DFT results

With ωB97M-V/SMD//B3LYP-D4, we obtain for the sixth transition state in the aqueous cleavage of the Ge-O bond of GeCl3-OGeH3 (a cluster model of GeO2) by H2O2 (keeping its O-O bond) (3 further explicit waters, etchant at 1 mol/L, associative path; at this point: H transfer) a Wiberg bond order (WBO) of the germanium–oxygen bond to the leaving group of 0.39, an IAO-derived charge of the germanium center of 1.27 e and a leaving-oxygen IAO charge of -0.75 e.
With ωB97M-V/SMD//B3LYP-D4, we obtain for the third intermediate in the aqueous cleavage of the Ge-O bond of GeF3-OGe(OH)3 (a cluster model of GeO2) by H3PO4 (3 further explicit waters, etchant at 1 mol/L, associative path; at this point: adduct) a Wiberg bond order (WBO) of the germanium–oxygen bond to the leaving group of 0.41, an IAO-derived charge of the germanium center of 1.82 e and a leaving-oxygen IAO charge of -0.79 e.
With ωB97M-V/SMD//B3LYP-D4, we obtain for the third transition state in the aqueous cleavage of the Ge-O bond of GeCl2(OH)-OGeH3 (a cluster model of GeO2) by F⁻ (3 further explicit waters, etchant at 1 mol/L, associative path; at this point: 3 H transfers) a Wiberg bond order (WBO) of the germanium–oxygen bond to the leaving group of 0.58, an IAO-derived charge of the germanium center of 1.49 e and a leaving-oxygen IAO charge of -0.91 e.
With ωB97M-V/SMD//B3LYP-D4, we obtain for the fourth intermediate in the aqueous cleavage of the Ge-O bond of Ge(OH)F2-OGe(OH)3 (a cluster model of GeO2) by OH⁻ (3 further explicit waters, etchant at 1 mol/L, associative path; at this point: adduct) a Wiberg bond order (WBO) of the germanium–oxygen bond to the leaving group of 0.60, an IAO-derived charge of the germanium center of 1.75 e and a leaving-oxygen IAO charge of -0.97 e.
Calculations on the intermediate in the aqueous cleavage of the Ge-O bond of GeH3-OH by HF with H3O⁺ (3 further explicit waters, etchant at 1 mol/L, its parts already together, associative path; at this point: adduct) with ωB97M-V/SMD//B3LYP-D4 yield a Wiberg bond order (WBO) of the germanium–oxygen bond to the leaving group of 0.23, an IAO-derived charge of the germanium center of 0.84 e, a leaving-oxygen IAO charge of -0.73 e and a new-bond Ge–F Wiberg index of 0.45.
Calculations on the third transition state in the aqueous cleavage of the Ge-O bond of GeCl2(OH)-OGeH3 (a cluster model of GeO2) by OH⁻ (3 further explicit waters, etchant at 1 mol/L, associative path; at this point: 3 H transfers) with ωB97M-V/SMD//B3LYP-D4 yield a Wiberg bond order (WBO) of the germanium–oxygen bond to the leaving group of 0.58, an IAO-derived charge of the germanium center of 1.49 e and a leaving-oxygen IAO charge of -0.91 e.